First-principles data

With r2SCAN + T-matrix and Boltzmann transport, we obtain for a Ni$_\text{Si}$ center in beta-carborundum (charge state +2, free-carrier scattering neglected, defect concentration 1 × 10²⁰ cm⁻³) (remark: this method missed its lab check on dopants that give free carriers) an avg. phonon-defect scattering rate (ΔM only, f = 2 THz) of 0.086 ns⁻¹, an avg. phonon-defect scattering rate (ΔM only, f = 3 THz) of 0.52 ns⁻¹, an avg. phonon-defect scattering rate (ΔM only, f = 4 THz) of 2.2 ns⁻¹, an avg. phonon-defect scattering rate (ΔM only, f = 6 THz) of 29 ns⁻¹, an avg. phonon-defect scattering rate (ΔM only, f = 8 THz) of 110 ns⁻¹ and an avg. phonon-defect scattering rate (ΔM only, f = 12 THz) of 43 ns⁻¹.

Calculations on an O atom (bonded to 3 In and 1 Ga; 3.60 Å from the defect) at interstitial H (charge -1; as a hydroxyl; nearest metals Ga at 2.4 Å, Zn at 2.7 Å, In at 2.7 Å, Ga at 2.9 Å and Ga at 3.0 Å) in amorphous InGaZnO4 with r2SCAN (remark: such values missed their lab check; a learned potential made the glass; metals trap two of the electrons, and in HSE06 such forms are almost never as stable as charge +1; includes a lasting rearrangement of the glass) yield a ¹⁷O NMR quadrupolar coupling parameter C_Q of 2.81 MHz and an asymmetry parameter η of the electric field gradient tensor of 0.59.

With r2SCAN + Boltzmann transport, we obtain for face-centered cubic aluminium an EMFP at 295 K (ρλ product / phonon-limited resistivity) of 24.7 nm and a current-weighted average mean free path of electrons at 295 K of 27.0 nm.

Calculations on an O atom (neighbours Ga at 1.78 Å (which has 4 O), In at 2.05 Å (5 O)) in amorphous In-Ga-Zn oxide (In:Ga:Zn = 4:2:3) (defect-free, quenched sample 4, 1 eV broadening, energy scale calibrated to ZnO's measured peak) with r2SCAN with a full core hole (remark: such values missed their lab check; a learned potential made the glass) yield an O K-edge absorption onset at a cross section of 0.25 Mb of 530.97 eV, a center of mass of the O K-edge XAS spectrum between 528 and 548 eV of 538.25 eV, an O K-edge NEXAFS peak position (1st of 3) of 533.7 eV, an O K-edge NEXAFS peak energy (2nd peak out of 3) of 537.0 eV and an O K-edge XANES peak position (peak 3 of 3) of 545.1 eV.